compound; space group; functional; density [g/cm³]; mean distance to the nearest neighbour [Å]; lattice constant a [Å]; lattice constant b [Å]; lattice constant c [Å]; β of the conventional cell [°]
Mn2PdPtTe8; C2/m; DFT-PBEsol; 8.271; 2.625; 10.77; 7.795; 8.667; 127.8